Calculated properties

Task: estimate the SOGGA result for Al5N3Sb2 in No. 139 (remark: doubtful: it relaxed to a cell whose proportions differ from the given one's by over 8%).
Answer: average DOS within approximately ±0.2 eV of the Fermi level 0.371 states/eV per atom

Q: What does WC give for Sn2Cd2S3Se in Pmm2?
A: The theoretical lowest direct band-gap energy E_dir is 0.411 eV.

Q: What does GGA-PBEsol give for 36H-SiC in P3m1 (-2.25% biaxial strain in the (0001) plane)?
A: The electron effective mass is 0.53 m₀.
Experiment gives unstrained SiC (α, wurtzite, P63mc) an electron mass of 0.6 m_e.

Task: estimate the HSE06 result for YCuSTe in No. 14.
Answer: distance from copper to the closest atom in its first coordination shell 2.298 Å and maximum first-shell Cu–neighbour separation r_max 2.677 Å

Task: estimate the HSE06 result for ZrSeS in No. 115.
Answer: theoretical lowest direct band-gap energy E_dir 0.768 eV

Q: What does r²SCAN give for Ag2GeS3 in No. 9 ((001)-plane biaxial strain: +1.5%)?
A: The electron effective mass is 0.16 m₀.

Q: What does HSE06 give for MgHg6Te7 in No. 160?
A: The theoretical lowest direct band-gap energy E_dir is 0.166 eV.

Q: What does r²SCAN give for CdTl4P4Se in No. 160 (uniaxial [1-100] strain of +1.2%)?
A: The V/N is 28.0 Å³/atom.